Calculated properties

At the DFT (r2SCAN) level, NbNa3Se2Te2 (Fmm2) shows a formation energy from the elements of -0.98 eV atom⁻¹.
According to rev-vdW-DF2, AlGaNP (Pmn2_1) has a formation energy from the elements of -0.51 eV atom⁻¹.
At the RPA@r2SCAN level, SnMg3SrN4 (Cm) shows a formation energy from the elements of -0.73 eV atom⁻¹.
According to optB86b-vdW, Ca2ScPt7P3 (I-4m2) (remark: doubtful: it includes the strain energy of another functional's geometry) has a formation energy from the elements of -1.06 eV atom⁻¹.